{"compound": "Cu2InAlSe4", "space_group": "I-4", "method": "HISS", "theoretical band-gap energy [eV]": 2.08}
{"compound": "CuNi₃Fe₂", "space_group": "P4/mmm, No. 123", "method": "r2SCAN meta-GGA", "magnetic moment per atom [μB per atom]": 1.26}
{"compound": "NbPdS2", "space_group": "R-3m", "method": "GGA-PBEsol", "calculated density [g/cm³]": 6.383, "average distance from each atom to its closest neighbor [Å]": 2.310, "unit-cell parameter a [Å]": 3.194, "cell length c [Å]": 23.27, "average distance from the Nb site to its 6 nearest neighbors [Å]": 2.451}
{"compound": "CdMgSTe", "space_group": "Pmm2, No. 25", "system": "ε_biax = -3% in the (001) plane", "method": "HSE06 hybrid DFT", "theoretical lowest direct band-gap energy E_dir [eV]": 1.826}
{"compound": "Cd₆Te₅Se", "space_group": "P31m, No. 157", "method": "GLLB-SC", "hole effective mass (harmonic mean over directions) [m0]": 0.237}
{"compound": "NiRuMo₂", "space_group": "P4/mmm, No. 123", "method": "BEEF-vdW", "wavenumber of the lowest-lying optical phonon at the Brillouin zone centre (negative if imaginary) [cm⁻¹]": 137.9}
{"compound": "Pb₂Ge₃", "space_group": "C2/m, No. 12", "method": "r2SCAN meta-GGA", "volume per atom [Å^3/atom]": 29.8}
{"compound": "α-FeSi₂", "system": "uniaxial strain ε = -2% along [001]", "method": "GGA-PBEsol", "wavenumber of the lowest-lying optical phonon at the Brillouin zone centre (negative if imaginary) [cm⁻¹]": 230.5}
{"compound": "rhombohedral double perovskite TaBiBa₂O₆", "system": "(101̄0) plane strained biaxially by +2%, remaining dimensions unchanged", "method": "r2SCAN meta-GGA", "energy relative to the unstrained structure [meV per atom]": 10.43, "average in-plane normal stress (+ tensile, − compressive) [GPa]": 5.319}
{"compound": "Pt₂B", "space_group": "P6₃/mmc, No. 194", "system": "ε_biax = +2.25% in the (0001) plane", "method": "r2SCAN meta-GGA", "remark": "without LO-TO splitting", "highest Γ-point phonon frequency [cm⁻¹]": 462}
{"compound": "SnSi2Ge2O9", "space_group": "C2", "method": "HSE06 hybrid DFT", "bulk modulus K [GPa]": 108}
{"compound": "Pb₂GeSiTe₈", "space_group": "C2/m, No. 12", "method": "r2SCAN+rVV10", "E_f [eV/atom]": 0.10}
{"compound": "Pd₇Co", "space_group": "Fm3̄m, No. 225", "method": "SOGGA", "remark": "doubtful", "magnetic moment per atom [μB per atom]": 0.58}
{"compound": "BiY₄P₂Se", "space_group": "P2/m, No. 10", "method": "r2SCAN meta-GGA", "DOS near EF (about ±0.2 eV) [states/eV per atom]": 0.258}
{"compound": "Cs2RbZn3H9", "space_group": "R-3m", "method": "MACE-MPA-0 (machine-learned potential)", "wavenumber of the lowest-lying optical phonon at the Brillouin zone centre (negative if imaginary) [cm⁻¹]": -686.3}
{"compound": "SnGeO₄", "space_group": "Pmn2₁, No. 31", "method": "HSE06 hybrid DFT", "theoretical band-gap energy [eV]": 3.01}
{"compound": "NdHI₂", "space_group": "P6₃/mmc, No. 194", "method": "rVV10+SOC", "magnetic moment per atom [μB per atom]": 0.75}
{"compound": "Pd₂Ti₃Zr", "space_group": "Amm2, No. 38", "method": "DFT-LDA", "remark": "doubtful: it includes the strain energy of another functional's geometry", "E_f [eV/atom]": -0.43}
{"compound": "Ca₄As₂BrI", "space_group": "R3̄m, No. 166", "method": "AM05", "remark": "doubtful: it includes the strain energy of another functional's geometry", "E_f [eV/atom]": -1.48}
{"compound": "Be₂LiNaSb₂", "space_group": "P3̄m1, No. 164", "method": "GW (G0W0 from HSE06)", "theoretical lowest direct band-gap energy E_dir [eV]": 2.415}
{"compound": "Mg₂Se₃S", "space_group": "Pm, No. 6", "method": "PET-MAD-S 1.6 (machine-learned potential)", "remark": "doubtful: the cell is unstable against strain in DFT", "Hill shear modulus [GPa]": 14.40, "Young's modulus E in the Hill approximation [GPa]": 39.71, "Hill-averaged Poisson ratio": 0.379, "speed of sound (longitudinal, polycrystalline) [km s⁻¹]": 4.441, "polycrystalline shear wave velocity [km s⁻¹]": 1.964, "Debye temperature from elastic constants [K]": 230.3}
{"compound": "InScS₃", "space_group": "P2₁/m, No. 11", "method": "rev-vdW-DF2", "theoretical band-gap energy [eV]": 1.45}
{"compound": "SnZrSi2O7", "space_group": "C2", "method": "r2SCAN meta-GGA", "unit-cell parameter a [Å]": 7.020, "b lattice parameter [Å]": 8.729, "cell length c [Å]": 4.664, "calculated density [g/cm³]": 4.466, "average distance from each atom to its closest neighbor [Å]": 1.724, "conventional unit cell angle β [°]": 100.3}
{"compound": "SnCdNaRbS₄", "space_group": "I4̄, No. 82", "method": "SCAN", "E_f [eV/atom]": -0.98}